1. initially adsorbate-free Al(110) slab with O added at an areal density of 8.9 nm⁻², recoil ejection of O from the surface, outermost surface O, 2-fold coordinated to Al, one run after a 11.0 eV kick straight out along the normal, lateral cell area 0.90 nm², 0 K: r2SCAN molecular dynamics maximum attractive force on the departing O atom 5.91 eV/Å, oxygen height increase Δh at peak force 0.98 Å, exit angle relative to the surface normal as the oxygen breaks free 40 °, lateral kinetic energy of the O atom as it clears the surface 0.36 eV, kinetic energy Ek of the slab as the oxygen atom comes free of the surface 0.92 eV, max atomic displacement (slab atoms, at the time of O escape) 0.58 Å
2. Si0.5Ge0.5(100)-(2×1), with one H on each dimer atom, then modified (added O: 6.5 per nm²), recoil ejection of O from the surface, kick along the outward normal to the O atom, which has 2 O-Si bonds to the surface and lies 1.21 Å below the highest atom, 1.22 nm² cell at 0 K, one trajectory after a recoil of 12.02 eV: r2SCAN molecular dynamics maximum attractive force on the departing O atom 6.41 eV/Å, oxygen height increase Δh at peak force 0.89 Å, exit angle relative to the surface normal as the oxygen breaks free 59 °, lateral kinetic energy of the O atom as it clears the surface 0.67 eV, kinetic energy Ek of the slab as the oxygen atom comes free of the surface 1.91 eV, max atomic displacement (slab atoms, at the time of O escape) 1.11 Å
3. fluorinated rutile SnO2(110), with 4.7 terminal F and 4.7 bridging F per nm², recoil ejection of O from the surface, 9.171 eV primary knock-on atom O, 2.02 Å deeper than the outermost atom, 3 O–Sn bonds to the slab, directed along the normal toward vacuum, 1.29 nm² cell, 0 K, one simulation: r2SCAN molecular dynamics maximum attractive force on the departing O atom 7.16 eV/Å, oxygen height increase Δh at peak force 1.42 Å, exit angle relative to the surface normal as the oxygen breaks free 26 °, lateral kinetic energy of the O atom as it clears the surface 0.21 eV, kinetic energy Ek of the slab as the oxygen atom comes free of the surface 0.42 eV, max atomic displacement (slab atoms, at the time of O escape) 0.52 Å